Computed values

| crystal | space group | functional | photon energy at which the direct absorption coefficient reaches 1 μm⁻¹ [eV] | computed offset of the absorption onset above the band gap [eV] | photon energy at which the direct absorption coefficient reaches 10 μm⁻¹ [eV] | direct contribution to the absorption coefficient at 589 nm [per μm] | ideal solar cell efficiency for a 0.5 μm thick absorber with direct absorption only [%] |
|---|---|---|---|---|---|---|---|
| AuCsSiH₆ | P1 | r2SCAN shifted to the HSE06 gap | 4.91 | 0.07 | 5.11 | 0.00 | 0.0 |